First-principles data

According to HSE06-D3(BJ)//r²SCAN+rVV10, the reaction [CH3O3S]* + Ru(tmm)(CO)3 → [CH3O3S]Ru(tmm)(CO)2* + CO (Ru(tmm)(CO)3 = tricarbonyl(trimethylenemethane)ruthenium) at a full inhibitor layer of methanesulfonic acid (bound by MeSO3H + OH* → CH3SO3* + H2O; 3.4 per nm²) on a-SiO<sub>2</sub> with an OH site density of 4.1 sites/nm² (in-plane cell area 1.45 nm²) (remark: not checked against measurements; from a constrained structure, not a true saddle; one patch of a glass that a learned potential made; the slab has a lower form) has a ΔE‡ relative to the separated reactants of 1.78 eV and a ΔE‡ (from the adsorbed state) of 2.47 eV.